Within DFT-PBE, HfSiC₂ (R3m) (at 6 GPa) is found to have a lowest Γ-point phonon frequency excluding acoustic modes (imaginary reported as negative) of 123.2 cm-1.